DFT results

## orthorhombic titanium iridium oxide (Ti$_{3}$IrO) (No. 63)
r²SCAN, with independent particles results
k (film, λ = 193 nm): 2.20
refractive index n of the film at 193 nm: 1.21
thickness needed to block 193 nm light to OD 3: 50 nm

## trigonal SrPdTeO$_{6}$ (No. 163)
r²SCAN+rVV10 results
formation enthalpy: -1.57 eV/atom

## ternary skutterudite Ge$_{3}$Ir$_{2}$S$_{3}$
r2SCAN results
max. principal κ$_{L}$ (300 K, BTE, r2SCAN): 14.63 W m⁻¹ K⁻¹

## orthorhombic radium copper oxide (Ra$_{2}$Cu$_{3}$O$_{5}$) (No. 65)
HSE06 results
remark: without scattering by spins
a-axis lattice thermal conductivity at 300 K (BTE, HSE06): 5.63 W m⁻¹ K⁻¹
HSE06-BTE κ$_{l}$ ∥ b at 300 K: 4.15 W m⁻¹ K⁻¹
κ$_{L}$,c (300 K, BTE, HSE06): 2.66 W m⁻¹ K⁻¹
orientation-averaged phonon thermal conductivity at 300 K excluding phonon-isotope scattering (BTE with the HSE06 hybrid functional): 4.16 W m⁻¹ K⁻¹
BTE-calculated κ$_{latt}$ in the direction of easiest heat flow at 300 K (DFT-HSE06): 5.63 W m⁻¹ K⁻¹

## tetragonal strontium iron tungsten oxide (Sr$_{3}$FeWO$_{7}$) (No. 107)
r²SCAN+U results
bulk modulus B$_{0}$: 132 GPa

## orthorhombic SrIrGa$_{4}$ intermetallic (No. 51)
r2SCAN results
V/N: 19.5 Å³ per atom

## tetragonal Ho$_{4}$PS$_{3}$ (No. 139)
r2SCAN results
V/N: 20.9 Å³ per atom

## AgGaSnS4 (I-4), (112) surface
r²SCAN+rVV10 results
surface energy: 0.65 J/m2

## rhombohedral lithium hexafluoroferrate (No. 148), (11-20) slab
r2SCAN results
ionisation energy: 7.14 eV

## ScHf3N4 (Pm-3m)
r2SCAN results
r2SCAN resistivity of a square wire of width 8 nm at 300 K: 19.4 μΩ·cm

## tetragonal palladium(II) fluoride
HSE06 results
theoretical lowest direct bandgap: 3.23 eV

## tetragonal potassium cobalt vanadium oxide (K$_{2}$CoV$_{2}$O$_{7}$) (No. 113)
r²SCAN+U results
ρ: 2.92 g/cm³
formation energy with respect to competing phases: -29 meV per atom

## CaHg2Cd (Fm-3m)
r²SCAN+rVV10 results
theoretical bandgap: 0.00 eV

## monoclinic lithium barium thorium sulfide (Li$_{2}$Ba$_{2}$ThS$_{5}$) (No. 12)
r²SCAN+rVV10 results
rigidity modulus: 25 GPa
elastic modulus (E): 64 GPa

## monoclinic ordered Hf$_{1.5}$Zr$_{0.5}$N (No. 12)
r2SCAN results
ρ: 11.52 g/cm³
formation energy with respect to competing phases: 9 meV per atom
cohesive energy (E$_{coh}$): 7.08 eV/atom
total DOS at the Fermi energy: 0.73 per eV per atom

## SrSb3O6 (R-3), wavelength: 633, thickness: 10
PBEsol results
solar absorptance α$_{s}$ (flat surface): 75 %
visible light transmittance of a film 10 nm thick: 82 %
hyperbolic window width ΔE: 0.34 eV
polarization contrast in reflectance at 633 nm: 8 points